Computed values

formula & space group & case & theory & result \\
\hline
tungsten mononitride(10-10) surface & P6₃mc, hexagonal & slab thickness = 7.5 Å & DFT (PBEsol) & mean distance to the nearest neighbour 1.972 Å; distance between the film's outermost nuclei 5.935 Å; shortest distance between two atoms 1.917 Å \\
hexagonal molybdenum phosphide(11-20) surface & - & slab thickness = 4.9 Å & DFT (PBE) & mean distance to the nearest neighbour 2.409 Å; distance between the film's outermost nuclei 3.724 Å; shortest distance between two atoms 2.351 Å \\
W₂MoSi₆(100) surface & C2/m, monoclinic & slab thickness = 11.8 Å & DFT (PBEsol) & mean distance to the nearest neighbour 2.499 Å; distance between the film's outermost nuclei 11.25 Å; shortest distance between two atoms 2.357 Å \\
ordered Zr₀.₅Ti₀.₅N(010) surface & C2/m, monoclinic & slab thickness = 9.3 Å & DFT (PBEsol) & mean distance to the nearest neighbour 2.076 Å; distance between the film's outermost nuclei 7.667 Å; shortest distance between two atoms 1.974 Å \\
NaNCO & R3m & (11-20) surface, 5.2 Å film & DFT (r2SCAN) & mean distance to the nearest neighbour 1.473 Å; distance between the film's outermost nuclei 3.635 Å; shortest distance between two atoms 1.185 Å \\
Ga3AsSb2 & I-4m2 & (100) surface, 6.3 Å film & DFT (PBEsol) & mean distance to the nearest neighbour 2.554 Å; distance between the film's outermost nuclei 4.853 Å; shortest distance between two atoms 2.450 Å \\
Al5AsSb4 & R3m & (11-20) surface, 4.3 Å film & DFT (PBEsol) & mean distance to the nearest neighbour 2.560 Å; distance between the film's outermost nuclei 2.846 Å; shortest distance between two atoms 2.406 Å \\
Pt3Se5S & R3 & sheet, 2 layers & PBE+D3(BJ) & mean distance to the nearest neighbour 2.472 Å; height between the outermost atoms 7.628 Å; mean spacing of the layers 4.971 Å \\